Simulation summary

Crystal & Symmetry & Functional & net magnetic moment μ [Bohr magnetons per atom] \\
\hline
Ba2PbO3 & P21/c & hybrid DFT (HSE06) & 0.00 \\
tetragonal In2Ti5Sb & I4/mcm & r²SCAN+rVV10 & 0.00 \\
monoclinic Rh2NiTe4 & C2/m & DFT (r2SCAN) & 0.00 \\
Li2MgSiS4 & Pmn21 & hybrid DFT (HSE06) & 0.00 \\